DFT results

KHg2RuCl8 [#2] | r²SCAN+rVV10 | ⟨q_Bader⟩(K): 0.88 e | ⟨q_Bader⟩(Hg): 0.91 e | ⟨q_Bader⟩(Ru): 1.25 e | ⟨q_Bader⟩(Cl): -0.49 e
K3EuSi2O7 [#194] | r2SCAN meta-GGA | ⟨q_Bader⟩(K): 0.85 e | ⟨q_Bader⟩(Eu): 2.16 e | ⟨q_Bader⟩(Si): 3.31 e | ⟨q_Bader⟩(O): -1.62 e
Tl2AgCuF8 [#2] | r²SCAN+U | ⟨q_Bader⟩(Tl): 1.71 e | ⟨q_Bader⟩(Ag): 0.83 e | ⟨q_Bader⟩(Cu): 1.40 e | ⟨q_Bader⟩(F): -0.71 e
Ti2CuAs3 [#115] | r2SCAN meta-GGA | ⟨q_Bader⟩(Ti): 1.46 e | ⟨q_Bader⟩(Cu): -0.07 e | ⟨q_Bader⟩(As): -0.95 e